Simulation summary

Calculations on the (001) surface of In23SnGeBi23 (Pm) (slab: large) with r²SCAN yield a meta-GGA (r2SCAN) adsorption energy for *H of 0.46 eV, a meta-GGA (r2SCAN) adsorption energy for *Cl of -0.29 eV and a r²SCAN adsorption energy difference ΔE_H* − ΔE_Cl* of 0.75 eV.
With r²SCAN, we obtain for the (100) surface of Nb3Cu2Tl2 (P4/mmm) (slab: large) a meta-GGA (r2SCAN) adsorption energy for *H of -1.06 eV.
With r²SCAN, we obtain for the (001) face of monoclinic Cr5Ge3 (#9) (slab: large) a meta-GGA (r2SCAN) adsorption energy for *H of -0.55 eV, a meta-GGA (r2SCAN) adsorption energy for *N of -0.76 eV and a r²SCAN adsorption energy difference ΔE_H* − ΔE_N* of 0.21 eV.
Calculations on trigonal Ni6ZnGa5 (#164) (slab: large) with r²SCAN yield a meta-GGA (r2SCAN) adsorption energy for *H of -0.43 eV and a r²SCAN adsorption energy difference ΔE_H* − ΔE_Cl* of 0.58 eV.
Calculations on the (001) face of tetragonal CaNiRuB2 (#119) with r²SCAN yield a meta-GGA (r2SCAN) adsorption energy for *H of -0.62 eV, a CH3 adsorption energy using the regularized-restored SCAN (r²SCAN) functional of 0.07 eV and a r²SCAN adsorption energy difference ΔE_H − ΔE_CH3 of -0.69 eV.
Calculations on the (0001) face of rhombohedral NaLuPt6Ag2B2 (#160) with r²SCAN yield a meta-GGA (r2SCAN) adsorption energy for *H of -0.32 eV, a meta-GGA (r2SCAN) adsorption energy for *S of -1.18 eV and a r²SCAN adsorption energy difference ΔE_H* − ΔE_S* of 0.86 eV.
With r²SCAN, we obtain for the (001) face of tetragonal Zr2Co2Ga3Al7 (#107) a meta-GGA (r2SCAN) adsorption energy for *H of -0.33 eV, a meta-GGA (r2SCAN) adsorption energy for *N of -1.90 eV and a r²SCAN adsorption energy difference ΔE_H* − ΔE_N* of 1.57 eV.
With r²SCAN, we obtain for the (331) face of orthorhombic Ni2Pt7Zn7Ga2 (#65) (slab: large) a meta-GGA (r2SCAN) adsorption energy for *H of -0.45 eV, a meta-GGA (r2SCAN) adsorption energy for *S of -1.51 eV and a r²SCAN adsorption energy difference ΔE_H* − ΔE_S* of 1.06 eV.
With r²SCAN, we obtain for the (001) face of orthorhombic In32GeBi30Te (#25) (slab: large) a meta-GGA (r2SCAN) adsorption energy for *H of -0.37 eV, a meta-GGA (r2SCAN) adsorption energy for *Cl of -0.99 eV and a r²SCAN adsorption energy difference ΔE_H* − ΔE_Cl* of 0.61 eV.
Calculations on the (001) surface of Nb7Ir22Zn7 (Pmmm) with r²SCAN yield a meta-GGA (r2SCAN) adsorption energy for *H of -0.81 eV.
With r²SCAN, we obtain for the (112) surface of Cu3Ga (I4/mmm) (slab: large) a meta-GGA (r2SCAN) adsorption energy for *H of -0.43 eV, a meta-GGA (r2SCAN) adsorption energy for *S of -1.19 eV and a r²SCAN adsorption energy difference ΔE_H* − ΔE_S* of 0.76 eV.
With r²SCAN, we obtain for the (001) face of orthorhombic Ba4NiO5 (#71) a meta-GGA (r2SCAN) adsorption energy for *H of 0.02 eV.
Calculations on the (001) face of tetragonal CoNi2Cu4 (#139) with r²SCAN yield a meta-GGA (r2SCAN) adsorption energy for *H of -0.26 eV, a meta-GGA (r2SCAN) adsorption energy for *S of -1.86 eV and a r²SCAN adsorption energy difference ΔE_H* − ΔE_S* of 1.59 eV.
Calculations on the (001) face of tetragonal Sc4ZrN5 (#87) (slab: large) with r²SCAN yield a meta-GGA (r2SCAN) adsorption energy for *H of 0.20 eV.
With r²SCAN, we obtain for the (001) face of tetragonal Pt5GaAs (#123) a meta-GGA (r2SCAN) adsorption energy for *H of -0.59 eV.
Calculations on the (110) face of cubic Ca3Pd4Pb13 (#223) (slab: large) with r²SCAN yield a meta-GGA (r2SCAN) adsorption energy for *H of 0.06 eV, a CO adsorption energy using the regularized-restored SCAN (r²SCAN) functional of -0.83 eV and a r²SCAN adsorption energy difference ΔE_H − ΔE_CO of 0.89 eV.
With r²SCAN, we obtain for monoclinic Cu6Sn5 (#12) (slab: large) a meta-GGA (r2SCAN) adsorption energy for *H of -0.26 eV, a CO adsorption energy using the regularized-restored SCAN (r²SCAN) functional of -0.89 eV and a r²SCAN adsorption energy difference ΔE_H − ΔE_CO of 0.63 eV.
With r²SCAN, we obtain for the (101) face of CuAu-I-type platinum manganese a meta-GGA (r2SCAN) adsorption energy for *H of -0.58 eV, a CO adsorption energy using the regularized-restored SCAN (r²SCAN) functional of -1.50 eV and a r²SCAN adsorption energy difference ΔE_H − ΔE_CO of 0.92 eV.
With r²SCAN, we obtain for the (100) surface of ZrGa2 (Cmmm) (slab: large) a meta-GGA (r2SCAN) adsorption energy for *H of -0.14 eV.
Calculations on monoclinic Ni2GaSi (#4) (slab: large) with r²SCAN (remark: −0.37 eV on another face) yield a meta-GGA (r2SCAN) adsorption energy for *H of -0.14 eV.
Calculations on the (001) face of monoclinic HgTi2S4 (#10) (slab: large) with r²SCAN yield a meta-GGA (r2SCAN) adsorption energy for *H of 0.33 eV, an OH adsorption energy using the regularized-restored SCAN (r²SCAN) functional of 0.46 eV and a r²SCAN adsorption energy difference ΔE_H − ΔE_OH of -0.13 eV.
Calculations on the (101) face of orthorhombic Co2GeAs (#31) (slab: large) with r²SCAN yield a meta-GGA (r2SCAN) adsorption energy for *H of -0.41 eV, a meta-GGA (r2SCAN) adsorption energy for *S of -1.33 eV and a r²SCAN adsorption energy difference ΔE_H* − ΔE_S* of 0.92 eV.
Calculations on the (011) face of orthorhombic nickel monogermanide (#62) (slab: large) with r²SCAN yield a meta-GGA (r2SCAN) adsorption energy for *H of -0.19 eV, a meta-GGA (r2SCAN) adsorption energy for *S of -0.83 eV and a r²SCAN adsorption energy difference ΔE_H* − ΔE_S* of 0.64 eV.
With r²SCAN, we obtain for the (110) face of tetragonal Cu4Ga3IrTe8 (#81) (slab: large) a meta-GGA (r2SCAN) adsorption energy for *H of -0.61 eV, a meta-GGA (r2SCAN) adsorption energy for *S of -0.65 eV and a r²SCAN adsorption energy difference ΔE_H* − ΔE_S* of 0.03 eV.
With r²SCAN, we obtain for the (0001) surface of Mg2B3 (R-3m) (slab: large) a meta-GGA (r2SCAN) adsorption energy for *H of -0.25 eV, a CH3 adsorption energy using the regularized-restored SCAN (r²SCAN) functional of 0.68 eV and a r²SCAN adsorption energy difference ΔE_H − ΔE_CH3 of -0.93 eV.
With r²SCAN, we obtain for the (001) face of tetragonal Hf2CuAl9 (#123) (slab: large) a meta-GGA (r2SCAN) adsorption energy for *H of -0.07 eV, a meta-GGA (r2SCAN) adsorption energy for *N of -0.89 eV and a r²SCAN adsorption energy difference ΔE_H* − ΔE_N* of 0.83 eV.
Calculations on the (0001) surface of Mg2Ti3Pt23 (R-3m) (slab: large) with r²SCAN yield a meta-GGA (r2SCAN) adsorption energy for *H of -0.46 eV, an OH adsorption energy using the regularized-restored SCAN (r²SCAN) functional of 0.84 eV and a r²SCAN adsorption energy difference ΔE_H − ΔE_OH of -1.30 eV.
Calculations on the (001) face of orthorhombic Nb2Ni5Cu (#25) with r²SCAN yield a meta-GGA (r2SCAN) adsorption energy for *H of -0.71 eV, a meta-GGA (r2SCAN) adsorption energy for *N of -1.03 eV and a r²SCAN adsorption energy difference ΔE_H* − ΔE_N* of 0.32 eV.
With r²SCAN, we obtain for the (0001) face of trigonal PdAuTl3 (#156) (slab: large) a meta-GGA (r2SCAN) adsorption energy for *H of -0.07 eV, a CO adsorption energy using the regularized-restored SCAN (r²SCAN) functional of -0.84 eV and a r²SCAN adsorption energy difference ΔE_H − ΔE_CO of 0.77 eV.
Calculations on tetragonal MgTi4N5 (#87) (slab: large) with r²SCAN yield a meta-GGA (r2SCAN) adsorption energy for *H of 0.16 eV.
Calculations on the (001) face of monoclinic Rh2In2Sb (#11) (slab: large) with r²SCAN yield a meta-GGA (r2SCAN) adsorption energy for *H of -0.26 eV, a meta-GGA (r2SCAN) adsorption energy for *S of -0.85 eV and a r²SCAN adsorption energy difference ΔE_H* − ΔE_S* of 0.59 eV.
Calculations on the (11-21) face of trigonal NiIr2O6 (#150) with r²SCAN yield a meta-GGA (r2SCAN) adsorption energy for *H of -1.83 eV, a meta-GGA (r2SCAN) adsorption energy for *O of 1.68 eV and a r²SCAN adsorption energy difference ΔE_H* − ΔE_O* of -3.50 eV.